Relaxed structures from a DFT study of interstitial O at the perfect basal screw dislocation in GaN (P63mc)

They can include metastable forms and reference structures, such as a clean host or a free molecule. Learned potentials proposed many of the starting structures, and made any amorphous part.

The defect in the dipole's cell (Ga288N288O, charge +1, net moment 1 μB), relaxed in r2SCAN:
577
Lattice="16.6421 -15.5336 1.5917 16.5744 15.5336 -1.592 0 0 12.7345" pbc="T T T"
N 23.271 7.423 -0.644
Ga 10.364 8.082 -0.64
Ga 23.285 5.466 -0.506
N 12.205 7.454 -0.48
Ga 21.434 8.086 -0.483
N 21.438 10.039 -0.481
Ga 12.214 10.658 -0.511
Ga 12.218 5.501 -0.414
N 17.736 7.454 -0.39
Ga 15.897 8.089 -0.394
N 15.9 10.039 -0.41
Ga 17.74 10.677 -0.396
N 15.904 4.863 -0.298
N 21.446 4.857 -0.343
Ga 17.738 5.505 -0.296
N 17.736 12.628 -0.332
Ga 15.899 13.26 -0.32
N 12.201 2.263 -0.173
N 23.329 2.257 -0.174
N 17.721 2.269 -0.098
Ga 15.889 2.913 -0.124
Ga 21.457 2.908 -0.135
O 26.295 2.148 0.015
Ga 17.753 0.322 0.138
Ga 29.832 2.91 0.098
N 15.924 -0.32 0.153
N 21.462 -0.32 0.232
Ga 12.235 0.317 0.191
N 3.868 2.272 0.196
N 17.765 -2.905 0.332
Ga 15.925 -2.269 0.308
Ga 23.283 0.329 0.317
N 12.242 -2.921 0.397
Ga 21.456 -2.276 0.422
N 10.426 -0.326 0.385
Ga 10.411 -2.269 0.541
Ga 23.303 -4.865 0.638
N 23.294 -2.908 0.602
Ga 7.612 2.902 0.554
N 7.615 4.853 0.603
Ga 26.042 5.473 0.647
N 10.404 -5.506 0.666
N 27.009 -5.493 0.914
N 9.43 7.447 0.94
Ga 24.2 8.083 0.916
Ga 6.701 -4.849 0.956
N 6.691 -2.896 0.972
Ga 27.024 -2.321 0.974
N 27.05 -0.367 1.037
Ga 9.444 5.491 0.96
N 24.229 4.818 1.103
N 20.496 7.456 1.12
Ga 13.133 8.087 1.12
N 13.134 10.04 1.094
Ga 20.504 10.679 1.123
N 28.858 -2.925 1.159
Ga 4.856 -2.271 1.175
N 9.393 2.248 1.246
N 13.146 4.861 1.203
Ga 20.49 5.509 1.233
N 14.972 7.454 1.198
Ga 18.657 8.094 1.194
N 18.664 10.043 1.189
Ga 14.975 10.673 1.181
Ga 6.647 0.348 1.312
Ga 28.871 0.285 1.319
N 18.658 4.866 1.305
Ga 14.979 5.503 1.278
N 14.968 12.625 1.255
Ga 18.661 13.266 1.268
N 4.84 -0.321 1.382
N 32.537 -0.323 1.423
Ga 13.132 2.913 1.408
Ga 1.153 0.324 1.46
N 14.964 2.269 1.481
N 20.458 2.265 1.457
Ga 18.632 2.916 1.471
Ga 24.111 2.881 1.485
Ga 27.166 2.928 1.612
N 15.059 -13.276 1.674
Ga 18.691 -12.615 1.732
Ga 14.994 0.32 1.726
N 28.905 2.232 1.663
N 13.171 -0.325 1.798
N 18.683 -0.321 1.753
Ga 20.51 0.325 1.781
Ga 4.8 2.924 1.828
N 18.703 -10.665 1.896
Ga 15.038 -10.027 1.899
N 15.005 -2.911 1.914
Ga 18.687 -2.271 1.917
N 13.205 -10.684 1.959
Ga 20.54 -10.024 1.988
N 15.014 -8.081 1.984
Ga 18.697 -7.44 2.001
N 18.696 -5.491 1.999
Ga 15.009 -4.858 1.995
N 20.528 -2.907 2.013
Ga 13.166 -2.273 1.962
N 24.218 -0.345 2.028
Ga 9.444 0.319 1.966
N 6.593 2.24 2.017
N 20.535 -8.075 2.087
Ga 13.175 -7.445 2.055
N 13.171 -5.501 2.078
Ga 20.536 -4.86 2.069
N 9.462 -8.115 2.243
N 9.462 -2.912 2.174
Ga 24.209 -2.295 2.213
N 27.032 4.798 2.159
Ga 6.666 5.488 2.184
Ga 24.234 -7.45 2.291
N 24.238 -5.49 2.258
Ga 9.472 -4.859 2.27
N 7.636 -5.5 2.526
Ga 26.075 -4.856 2.492
N 26.061 -2.888 2.549
N 23.254 7.455 2.532
Ga 10.363 8.086 2.544
Ga 7.64 -2.258 2.553
Ga 26.025 0.16 2.565
N 25.757 2.169 2.624
N 10.389 4.852 2.593
Ga 23.233 5.518 2.667
N 12.203 7.454 2.703
Ga 21.417 8.1 2.697
N 21.432 10.048 2.702
Ga 12.201 10.678 2.674
N 3.923 -2.903 2.766
Ga 29.775 -2.277 2.783
N 7.685 -0.314 2.757
Ga 10.378 2.908 2.835
N 21.399 4.876 2.836
Ga 12.218 5.502 2.769
N 17.735 7.458 2.793
Ga 15.895 8.092 2.789
N 15.898 10.043 2.772
Ga 17.738 10.68 2.786
N 17.733 12.631 2.85
N 29.766 -0.322 2.926
N 15.9 4.864 2.886
Ga 17.733 5.508 2.888
Ga 15.896 13.265 2.861
N 2.08 -0.318 3.027
Ga 3.906 0.337 3.02
Ga 31.603 0.318 3.024
N 23.047 2.241 3.027
N 12.203 2.262 3.01
N 17.714 2.272 3.087
Ga 15.882 2.914 3.06
Ga 21.283 2.93 3.056
N 17.768 -13.264 3.302
Ga 15.944 -12.622 3.301
N 15.921 -0.32 3.336
Ga 17.748 0.323 3.32
Ga 29.75 2.923 3.328
N 21.42 -0.333 3.429
Ga 12.236 0.317 3.374
N 3.866 2.272 3.379
N 15.946 -10.673 3.48
Ga 17.783 -10.027 3.495
N 17.764 -2.906 3.515
Ga 15.924 -2.269 3.491
Ga 23.228 0.331 3.526
N 21.467 -10.658 3.581
Ga 12.277 -10.026 3.58
N 17.773 -8.078 3.585
Ga 15.936 -7.441 3.577
N 15.932 -5.494 3.587
Ga 17.77 -4.856 3.582
N 12.242 -2.922 3.58
Ga 21.44 -2.279 3.614
N 10.426 -0.326 3.567
N 12.242 -8.087 3.653
Ga 21.464 -7.446 3.694
N 21.465 -5.492 3.678
Ga 12.241 -4.867 3.675
Ga 10.411 -2.269 3.723
Ga 7.614 2.902 3.737
Ga 10.397 -7.463 3.821
N 10.402 -5.513 3.847
Ga 23.301 -4.856 3.833
N 23.286 -2.897 3.809
N 7.616 4.853 3.786
Ga 26.023 5.452 3.833
N 23.303 -8.089 3.863
N 25.692 2.487 3.938
N 27.006 -5.49 4.097
Ga 6.7 -4.851 4.138
Ga 9.445 5.491 4.143
N 9.43 7.446 4.122
Ga 24.197 8.084 4.1
N 6.692 -2.898 4.154
Ga 27 -2.241 4.183
N 28.83 -2.896 4.346
N 26.968 -0.247 4.252
N 24.161 4.894 4.261
N 20.493 7.468 4.309
Ga 13.132 8.091 4.3
N 13.133 10.044 4.269
Ga 20.501 10.685 4.307
Ga 4.856 -2.272 4.357
N 9.394 2.248 4.429
N 13.145 4.861 4.386
Ga 20.478 5.524 4.428
N 14.972 7.456 4.381
Ga 18.652 8.099 4.379
N 18.662 10.047 4.371
Ga 14.973 10.677 4.362
N 14.968 12.63 4.435
Ga 18.661 13.268 4.448
Ga 6.648 0.348 4.494
Ga 28.814 0.332 4.516
Ga 23.919 2.973 4.549
N 18.648 4.872 4.493
Ga 14.978 5.504 4.462
N 4.841 -0.321 4.563
N 32.533 -0.318 4.597
Ga 1.15 0.326 4.639
Ga 13.131 2.913 4.593
N 14.963 2.27 4.668
N 20.41 2.273 4.686
Ga 18.598 2.922 4.678
N 14.998 -13.266 4.872
Ga 18.689 -12.614 4.915
N 18.664 -0.322 4.943
Ga 14.993 0.32 4.91
N 28.778 2.282 4.899
N 13.169 -0.325 4.981
Ga 20.483 0.33 4.973
Ga 4.802 2.925 5.009
N 18.703 -10.664 5.08
Ga 15.027 -10.028 5.085
N 15.004 -2.91 5.098
Ga 13.166 -2.274 5.145
Ga 18.678 -2.271 5.104
Ga 9.445 0.319 5.15
N 13.186 -10.672 5.152
Ga 20.539 -10.023 5.171
N 15.01 -8.081 5.167
Ga 13.173 -7.44 5.237
Ga 18.695 -7.441 5.185
N 18.693 -5.492 5.183
Ga 15.008 -4.857 5.178
N 20.518 -2.909 5.204
N 24.248 -0.285 5.225
N 6.595 2.24 5.199
N 20.534 -8.074 5.271
N 13.17 -5.498 5.26
Ga 20.532 -4.861 5.255
Ga 27.015 2.997 5.262
N 9.456 -8.123 5.421
N 24.24 -5.49 5.442
N 9.463 -2.911 5.356
Ga 24.229 -2.248 5.405
N 27.003 4.91 5.402
Ga 6.666 5.488 5.367
Ga 24.236 -7.449 5.475
Ga 9.471 -4.858 5.451
N 7.634 -5.498 5.71
Ga 26.075 -4.847 5.672
N 26.062 -2.883 5.736
Ga 7.64 -2.257 5.735
N 23.256 7.472 5.729
Ga 10.364 8.085 5.725
N 10.39 4.852 5.776
N 3.923 -2.9 5.948
N 7.686 -0.313 5.94
Ga 26.017 0.358 5.912
Ga 23.237 5.54 5.869
N 12.205 7.454 5.885
Ga 21.417 8.109 5.885
N 21.431 10.054 5.886
Ga 12.209 10.671 5.855
Ga 29.774 -2.265 5.961
Ga 10.379 2.908 6.019
N 21.409 4.882 6.022
Ga 12.219 5.502 5.952
N 17.735 7.46 5.98
Ga 15.895 8.092 5.973
N 15.899 10.043 5.952
Ga 17.739 10.681 5.97
N 17.738 12.631 6.032
Ga 15.901 13.263 6.04
N 29.765 -0.309 6.09
N 15.898 4.865 6.071
Ga 17.731 5.512 6.079
N 2.081 -0.316 6.204
Ga 3.908 0.337 6.2
Ga 31.605 0.319 6.2
N 12.204 2.263 6.195
N 23.106 2.258 6.171
Ga 21.315 2.936 6.25
N 17.701 2.273 6.292
Ga 15.874 2.915 6.253
N 17.761 -13.261 6.48
Ga 15.935 -12.618 6.476
N 15.915 -0.32 6.523
Ga 17.74 0.324 6.511
Ga 29.763 2.92 6.508
N 21.421 -0.325 6.61
Ga 12.237 0.317 6.558
N 3.869 2.272 6.558
N 15.944 -10.67 6.661
Ga 17.781 -10.025 6.677
N 17.76 -2.907 6.702
Ga 15.921 -2.269 6.676
Ga 23.224 0.337 6.705
N 21.468 -10.658 6.763
Ga 12.269 -10.007 6.772
N 12.243 -8.07 6.837
N 17.771 -8.077 6.769
Ga 15.933 -7.44 6.76
N 15.93 -5.493 6.771
Ga 17.768 -4.856 6.767
N 12.242 -2.921 6.764
Ga 21.444 -2.277 6.795
N 10.426 -0.326 6.751
N 25.967 2.27 6.752
Ga 21.466 -7.444 6.877
N 21.467 -5.49 6.861
Ga 12.241 -4.866 6.859
Ga 10.411 -2.269 6.906
Ga 7.614 2.901 6.92
N 23.303 -8.09 7.045
Ga 10.394 -7.457 6.999
N 10.401 -5.507 7.028
Ga 23.303 -4.851 7.011
N 23.291 -2.89 6.985
N 7.616 4.852 6.969
Ga 26.037 5.522 7.039
N 27.01 -5.492 7.275
Ga 6.699 -4.846 7.322
N 6.691 -2.894 7.337
Ga 9.444 5.49 7.325
N 9.43 7.445 7.304
Ga 24.196 8.105 7.294
Ga 27.017 -2.264 7.366
N 24.217 4.868 7.429
N 28.849 -2.911 7.527
Ga 4.855 -2.27 7.541
N 27.029 -0.314 7.469
N 20.497 7.466 7.495
Ga 13.135 8.085 7.483
N 13.139 10.035 7.451
Ga 14.979 10.671 7.546
Ga 20.503 10.684 7.494
N 9.394 2.248 7.613
Ga 24.204 2.919 7.572
N 13.146 4.86 7.571
Ga 14.98 5.503 7.649
Ga 20.489 5.522 7.618
N 14.975 7.454 7.566
Ga 18.656 8.098 7.565
N 18.663 10.047 7.556
N 14.982 12.621 7.618
Ga 18.662 13.266 7.633
N 4.84 -0.32 7.746
Ga 6.648 0.348 7.678
Ga 28.849 0.318 7.706
N 18.658 4.87 7.678
N 32.543 -0.32 7.771
Ga 1.158 0.326 7.818
Ga 13.131 2.912 7.78
N 14.963 2.27 7.861
N 20.44 2.271 7.869
Ga 18.62 2.921 7.864
N 15.006 -13.265 8.048
Ga 18.693 -12.612 8.092
N 18.67 -0.321 8.127
Ga 14.991 0.321 8.098
N 28.826 2.265 8.082
N 13.169 -0.324 8.167
Ga 20.49 0.329 8.16
Ga 4.802 2.924 8.191
N 13.189 -10.671 8.331
N 18.704 -10.663 8.26
Ga 15.026 -10.025 8.268
N 15.004 -2.909 8.283
Ga 13.165 -2.272 8.33
Ga 18.681 -2.271 8.287
Ga 9.444 0.319 8.334
Ga 27.007 2.924 8.282
Ga 20.54 -10.022 8.353
N 15.009 -8.078 8.352
Ga 13.172 -7.437 8.424
Ga 18.696 -7.44 8.367
N 13.17 -5.495 8.446
N 18.694 -5.49 8.366
Ga 15.008 -4.856 8.362
Ga 20.534 -4.859 8.438
N 20.522 -2.906 8.387
N 24.278 -0.304 8.39
N 6.595 2.24 8.382
N 20.535 -8.073 8.454
N 9.463 -2.908 8.54
Ga 6.666 5.486 8.55
N 9.456 -8.073 8.619
N 24.239 -5.494 8.622
Ga 9.472 -4.856 8.635
Ga 24.241 -2.26 8.581
N 27.01 4.859 8.563
Ga 24.235 -7.452 8.657
N 7.632 -5.483 8.897
Ga 26.077 -4.862 8.852
N 26.068 -2.906 8.916
Ga 7.64 -2.257 8.92
N 23.266 7.445 8.908
Ga 10.366 8.079 8.908
N 10.388 4.852 8.96
Ga 23.27 5.496 9.036
Ga 12.215 10.658 9.037
N 3.925 -2.9 9.134
Ga 29.79 -2.28 9.14
N 7.685 -0.313 9.124
Ga 26.06 0.324 9.068
Ga 12.218 5.499 9.136
N 12.206 7.451 9.069
Ga 21.429 8.096 9.07
N 15.903 10.039 9.138
N 21.435 10.046 9.07
Ga 10.377 2.908 9.203
N 21.434 4.872 9.202
N 17.739 7.456 9.165
Ga 15.898 8.089 9.158
Ga 17.742 10.678 9.155
N 17.741 12.628 9.218
Ga 15.905 13.259 9.226
N 29.806 -0.329 9.27
N 23.209 2.251 9.282
N 15.906 4.863 9.256
Ga 17.74 5.507 9.265
N 2.082 -0.317 9.388
Ga 3.908 0.337 9.384
Ga 31.633 0.316 9.38
N 12.2 2.262 9.379
Ga 15.889 2.913 9.439
Ga 21.403 2.924 9.402
N 17.724 2.273 9.479
Ga 15.955 -12.616 9.649
N 17.775 -13.262 9.658
N 15.921 -0.319 9.707
Ga 12.235 0.317 9.743
Ga 17.748 0.324 9.696
N 3.872 2.272 9.742
Ga 29.814 2.918 9.655
N 15.949 -10.669 9.84
N 21.448 -0.324 9.786
N 26.007 2.243 9.84
N 21.467 -10.659 9.946
Ga 17.785 -10.024 9.859
Ga 15.935 -7.439 9.943
N 12.243 -2.918 9.949
N 17.763 -2.905 9.886
Ga 15.923 -2.268 9.86
N 10.425 -0.326 9.936
Ga 23.257 0.341 9.859
Ga 12.266 -10.022 9.954
N 12.242 -8.078 10.022
N 17.773 -8.076 9.952
N 15.932 -5.492 9.954
N 21.468 -5.491 10.044
Ga 12.244 -4.862 10.045
Ga 17.77 -4.855 9.95
Ga 21.454 -2.276 9.975
Ga 21.466 -7.445 10.06
Ga 10.41 -2.269 10.092
Ga 7.612 2.902 10.105
N 23.302 -8.093 10.227
Ga 10.403 -7.442 10.192
N 10.404 -5.496 10.217
Ga 23.305 -4.855 10.192
N 23.297 -2.894 10.164
N 7.614 4.853 10.153
Ga 26.057 5.497 10.203
N 27.014 -5.5 10.458
Ga 6.699 -4.844 10.51
N 6.691 -2.893 10.524
Ga 27.033 -2.297 10.531
Ga 9.444 5.489 10.51
N 9.431 7.444 10.489
Ga 24.201 8.083 10.475
N 27.078 -0.348 10.616
N 24.241 4.846 10.617
N 13.14 10.032 10.639
N 28.864 -2.926 10.708
Ga 4.855 -2.27 10.727
Ga 24.258 2.899 10.737
N 14.974 7.452 10.749
N 20.503 7.454 10.677
Ga 13.135 8.082 10.668
Ga 18.663 8.092 10.749
N 18.666 10.042 10.741
Ga 14.98 10.668 10.73
Ga 20.506 10.678 10.678
N 9.392 2.248 10.797
N 13.146 4.86 10.754
Ga 14.98 5.501 10.83
Ga 20.51 5.506 10.797
N 14.983 12.618 10.803
Ga 18.662 13.264 10.82
N 4.838 -0.32 10.932
Ga 6.646 0.348 10.863
Ga 28.894 0.298 10.871
N 18.675 4.865 10.862
N 32.549 -0.324 10.961
Ga 1.163 0.324 11.005
N 14.962 2.269 11.037
N 20.51 2.271 11.043
Ga 13.131 2.912 10.961
Ga 18.666 2.915 11.043
N 15.05 -13.27 11.221
N 28.919 2.243 11.222
Ga 18.697 -12.613 11.275
N 18.688 -0.318 11.307
Ga 14.993 0.321 11.281
Ga 20.515 0.328 11.338
Ga 27.14 2.92 11.261
N 18.705 -10.663 11.444
Ga 15.035 -10.025 11.449
N 13.17 -0.324 11.35
Ga 4.8 2.924 11.378
N 13.201 -10.674 11.509
Ga 20.541 -10.023 11.536
N 15.013 -8.079 11.535
N 18.696 -5.49 11.549
Ga 15.009 -4.857 11.546
N 15.004 -2.91 11.467
Ga 13.166 -2.272 11.514
Ga 18.687 -2.269 11.469
Ga 9.443 0.32 11.518
N 20.536 -8.075 11.637
Ga 13.175 -7.443 11.606
Ga 18.697 -7.439 11.551
N 13.171 -5.499 11.63
Ga 20.536 -4.859 11.62
N 20.527 -2.905 11.567
N 24.303 -0.306 11.568
N 6.593 2.241 11.568
N 9.461 -2.909 11.726
N 27.026 4.816 11.731
Ga 6.666 5.487 11.735
N 9.466 -8.093 11.8
Ga 24.235 -7.457 11.839
N 24.239 -5.5 11.803
Ga 9.471 -4.857 11.822
Ga 24.244 -2.271 11.759
Ga 26.077 -4.873 12.033
N 7.634 -5.497 12.08
N 26.072 -2.916 12.088
Ga 7.64 -2.256 12.105
N 10.388 4.852 12.144
Ga 26.111 0.247 12.17
N 3.924 -2.904 12.319
Ga 29.791 -2.29 12.326
N 7.684 -0.312 12.309
Ga 10.377 2.908 12.387
N 29.805 -0.338 12.462
N 2.08 -0.319 12.579
Ga 3.906 0.337 12.572
Ga 31.634 0.31 12.569
N 17.784 -13.265 12.845
Ga 15.966 -12.619 12.834
N 15.952 -10.671 13.025
Ga 17.787 -10.025 13.043
N 21.466 -10.659 13.131
Ga 12.279 -10.028 13.135
N 17.775 -8.077 13.136
Ga 15.937 -7.44 13.127
N 15.933 -5.493 13.138
Ga 17.771 -4.855 13.133
N 12.245 -8.087 13.206
Ga 21.464 -7.448 13.244
N 21.466 -5.495 13.227
Ga 12.243 -4.865 13.228
N 23.303 -8.091 13.413
Ga 10.404 -7.454 13.375
